At the DFT (PBEsol) level, the Mg solute atom at the (111) surface of cubic Cu in #225 (unreconstructed, with the A step (close-packed, with a square microfacet), on the vicinal (557) surface with terraces 12.4 Å wide, one Mg per 7.6 Å of step, with Mg in place of a top-layer Cu atom at the step's foot) (remark: converged only to about 0.04 eV) shows a WF shift vs. the pristine surface of 0.03 eV.

According to DFT (PBEsol), the solute Mo on the (111) surface of Ir in Fm-3m (unreconstructed, with the B step (close-packed, with a triangular microfacet), on the vicinal (332) surface with terraces 12.5 Å wide, one Mo per 8.1 Å of step, with Mo in place of a top-layer Ir atom in the terrace's middle) (remark: converged only to about 0.04 eV) has a WF shift vs. the pristine surface of 0.10 eV.

At the DFT (PBEsol) level, adsorbed atomic O on the (110) surface of W in Im-3m (unreconstructed, with the step along [1-11], on the vicinal (5 4 -1) surface with terraces 11.6 Å wide, one O per 8.2 Å of step, with O at the step, bonded to 2 W of the step's edge) (remark: converged only to about 0.04 eV) shows a WF shift vs. the pristine surface of 0.23 eV.